DFT results

1. glassy Ga2O3, Ga atom (neighbours O at 1.83, 1.86 and 1.87 Å; H at 1.55 Å; nearest metal Ga at 3.04 Å; 1.55 Å from the defect) at an O vacancy with one H 2.9 Å away (charge -1; as H on metal; the missing O was bonded to 3 Ga; the metals nearest to the vacant site are Ga at 1.3 Å, Ga at 1.6 Å, Ga at 2.6 Å, Ga at 3.5 Å and Ga at 3.5 Å): LAK on r2SCAN geometries (remark: such values missed their lab check; a learned potential made the glass; metals trap two of the electrons) ⁷¹Ga QCC (C_Q) 15.1 MHz, EFG asymmetry parameter η 0.85
2. amorphous ternary oxide containing indium and gallium in a mole ratio of 1 to 2, Ga atom (bonded to 5 O; 2.99 Å from the defect) at an O vacancy (charge +2; the missing O was bonded to 1 In and 2 Ga; nearest metals Ga at 1.7 Å, Ga at 2.0 Å, In at 2.5 Å, Ga at 3.0 Å and Ga at 3.0 Å): DFT-r2SCAN (remark: such values missed their lab check; a learned potential made the glass) ⁷¹Ga QCC (C_Q) 8.5 MHz, EFG asymmetry parameter η 0.48
3. amorphous ternary oxide containing gallium and zinc in a mole ratio of 5 to 1, Ga atom (bonded to 4 O at 1.82 to 1.88 Å), defect-free, quenched sample 7: HSE06 on r2SCAN geometries (remark: such values missed their lab check; a learned potential made the glass) ⁷¹Ga QCC (C_Q) 15.5 MHz
4. amorphous In-Ga-Zn oxide (In:Ga:Zn = 3:2:1), Ga atom (bonded to 4 O; 2.39 Å from the defect) at an O vacancy holding two H (charge +2; as one H on metal and a hydroxyl; the missing O was bonded to 2 In, 1 Ga and 1 Zn; nearest metals Zn at 1.8 Å, Ga at 1.9 Å, In at 2.8 Å, In at 2.8 Å and In at 3.2 Å): DFT-r2SCAN (remark: such values missed their lab check; a learned potential made the glass) ⁷¹Ga QCC (C_Q) -7.8 MHz, EFG asymmetry parameter η 0.51
5. amorphous ternary oxide containing indium and gallium in a mole ratio of 1 to 5, Ga atom (bonded to 4 O; 3.85 Å from the defect) at an O vacancy (charge 0; the missing O was bonded to 1 In and 2 Ga; nearest metals Ga at 1.3 Å, Ga at 1.8 Å, In at 2.4 Å, Ga at 3.3 Å and Ga at 3.6 Å): DFT-r2SCAN (remark: such values missed their lab check; a learned potential made the glass) ⁷¹Ga QCC (C_Q) -16.9 MHz, EFG asymmetry parameter η 0.40
6. amorphous InGaZnO4 (cooled at 3 K/ps), Ga atom (with a share of the trapped electrons; neighbours O at 1.88, 1.93 and 1.94 Å; nearest metal Zn at 2.40 Å; 1.53 Å from the defect) at an O vacancy with one H 3.6 Å away (charge -1; as H on metal; the missing O was bonded to 2 In and 1 Zn; the metals nearest to the vacant site are Zn at 1.4 Å, Ga at 1.5 Å, In at 2.4 Å, Zn at 2.9 Å and Zn at 3.5 Å): LAK on r2SCAN geometries (remark: such values missed their lab check; a learned potential made the glass; metals trap two of the electrons, and in HSE06 such forms are almost never as stable as charge +1) ⁷¹Ga QCC (C_Q) -31.9 MHz, EFG asymmetry parameter η 0.43
7. amorphous ternary oxide containing gallium and zinc in a mole ratio of 1 to 1, Ga atom (bonded to 4 O; 3.34 Å from the defect) at interstitial H (charge +1; as a hydroxyl; nearest metals Zn at 2.3 Å, Zn at 2.3 Å, Ga at 2.4 Å, Zn at 2.5 Å and Ga at 3.0 Å): DFT-r2SCAN (remark: such values missed their lab check; a learned potential made the glass; the sign means little, as η is near 1) ⁷¹Ga QCC (C_Q) 20.1 MHz, EFG asymmetry parameter η 0.91
8. amorphous ternary oxide containing indium and gallium in a mole ratio of 2 to 1, Ga atom (with a share of the trapped electrons; neighbours O at 1.88, 1.94 and 1.95 Å; nearest metal In at 2.73 Å; 1.62 Å from the defect) at an O vacancy holding one H (charge -1; as H on metal; the missing O was bonded to 2 In and 1 Ga; nearest metals Ga at 1.6 Å, In at 1.9 Å, In at 2.4 Å, In at 3.1 Å and Ga at 3.1 Å): HSE06 on r2SCAN geometries (remark: such values missed their lab check; a learned potential made the glass; metals trap two of the electrons, and in HSE06 such forms are almost never as stable as charge +1) ⁷¹Ga QCC (C_Q) -23.1 MHz, EFG asymmetry parameter η 0.18
9. amorphous ternary oxide containing gallium and zinc in a mole ratio of 2 to 1, Ga atom (bonded to 4 O; 3.68 Å from the defect) at an O vacancy (charge +2; the missing O was bonded to 2 Ga and 1 Zn; nearest metals Ga at 1.9 Å, Ga at 2.1 Å, Zn at 2.5 Å, Ga at 3.4 Å and Ga at 3.5 Å): HSE06 on r2SCAN geometries (remark: such values missed their lab check; a learned potential made the glass) ⁷¹Ga QCC (C_Q) 22.9 MHz
10. amorphous In-Ga-Zn oxide (In:Ga:Zn = 2:3:1), Ga atom (bonded to 4 O; 1.71 Å from the defect) at an O vacancy holding one H (charge +1; as H on metal; the missing O was bonded to 2 Ga and 1 Zn; nearest metals Ga at 1.7 Å, Ga at 1.7 Å, Zn at 2.6 Å, Ga at 3.5 Å and Zn at 3.5 Å): LAK on r2SCAN geometries (remark: such values missed their lab check; a learned potential made the glass; includes a lasting rearrangement of the glass) ⁷¹Ga QCC (C_Q) 11.2 MHz
11. amorphous In-Ga-Zn oxide (In:Ga:Zn = 1:4:1), Ga atom (bonded to 4 O; 2.67 Å from the defect) at interstitial H (charge -1; as a hydroxyl; nearest metals Ga at 2.5 Å, Zn at 2.5 Å, Ga at 2.5 Å, Ga at 2.5 Å and Ga at 2.7 Å): HSE06 on r2SCAN geometries (remark: such values missed their lab check; a learned potential made the glass; metals trap two of the electrons, and in HSE06 such forms are almost never as stable as charge +1; includes a lasting rearrangement of the glass) ⁷¹Ga QCC (C_Q) 16.8 MHz
12. amorphous ternary oxide containing gallium and zinc in a mole ratio of 1 to 2, Ga atom (bonded to 4 O; to 5 O without the defect; 2.51 Å from the defect) at an O vacancy (charge +2; the missing O was bonded to 2 Ga and 2 Zn; nearest metals Zn at 2.1 Å, Ga at 2.5 Å, Ga at 2.6 Å, Ga at 2.6 Å and Zn at 2.7 Å): HSE06 on r2SCAN geometries (remark: such values missed their lab check; a learned potential made the glass) ⁷¹Ga QCC (C_Q) -14.2 MHz